Computed values

(11-20)-oriented Mg2AsI surface in P3m1, film thickness 8.2 Å | LDA | electron affinity 3.97 eV
Ga13C2, (0001) film, about 12 Å thick, with Al for the outermost Ga | GGA-PBEsol | electron affinity 3.42 eV
GeBi2Te4 in R-3m, two-dimensional (2D) nanosheet, 2-layer-thick film | rVV10 | electron affinity 4.34 eV
(001)-oriented rock salt sodium fluoride surface, film thickness 11.6 Å | HSE06@PBE | electron affinity 0.87 eV
baddeleyite (zirconium oxide), (001) slab, film thickness 7.8 Å | HSE06@PBE | electron affinity 2.56 eV [measured: ZrO2 (phase not stated): electron affinity 2.07 eV]
SnO in Pnma, sheet, 3 layers | optB88-vdW | electron affinity 3.20 eV [measured: SnO (P4/nmm): electron affinity 3.8 eV (printed film about 4 nm thick, UPS)]
(11-20)-oriented CdPbSSe surface in R3m, film thickness 8.1 Å | HSE06@PBE | electron affinity 3.09 eV
HfS3 in P21/m, sheet, 1 layer | LDA | electron affinity 5.15 eV
thallium thiogallate in P3m1, two-dimensional (2D) nanosheet, 2-layer-thick film | PBEsol+D3 (remark: doubtful) | electron affinity 5.99 eV
monoclinic gallium monotelluride, two-dimensional (2D) nanosheet, 2-layer-thick film | HSE06@PBE | electron affinity 3.67 eV
(11-20)-oriented CuYTe2 surface in P3m1, film thickness 8.6 Å | LDA | electron affinity 3.63 eV
(100)-oriented lithium tetrathiophosphate surface in I-42m, film thickness 13.9 Å | PW91 | electron affinity 3.63 eV
(110)-oriented chalcopyrite silver gallium diselenide surface, film thickness 8.4 Å | HSE06@PBE | electron affinity 4.03 eV
(110)-oriented zinc blende boron monophosphide surface in F-43m, film thickness 6.4 Å | WC | electron affinity 4.96 eV
(11-20)-oriented ordered PbS0.2Se0.4Te0.4 surface in R3m, film thickness 6.6 Å | GGA-PBEsol | electron affinity 4.07 eV
(10-10)-oriented hexagonal cesium cadmium tribromide surface, film thickness 19.8 Å | GGA-PBEsol | electron affinity 2.81 eV
(11-20)-oriented Al2GaSb3 surface in P3m1, film thickness 8.7 Å | GGA-PBEsol | electron affinity 4.17 eV
(11-20)-oriented AlGaNAs surface in P3m1, film thickness 7.0 Å | RPBE | electron affinity 3.77 eV
BiSnSbTe4 in R3m, two-dimensional (2D) nanosheet, 2-layer-thick film | LDA (remark: doubtful) | electron affinity 4.61 eV
(10-10)-oriented caesium hexafluorozirconate surface in P-3m1, film thickness 10.7 Å | LDA | electron affinity 0.77 eV
(100)-oriented thallium gallium ditelluride surface in I4/mcm, film thickness 12.5 Å | r²SCAN | electron affinity 4.58 eV
(11-20)-oriented GaInNAs surface in P3m1, film thickness 3.7 Å | GGA-PBE | electron affinity 3.83 eV
boron nitride in P-6m2, two-dimensional (2D) nanosheet, 3-layer-thick film | HSE | electron affinity 0.83 eV [measured: BN (cubic, F-43m): electron affinity -0.3 eV]
(11-20)-oriented ordered AlP0.4As0.6 surface in R3m, film thickness 6.0 Å | GGA-PBE | electron affinity 5.06 eV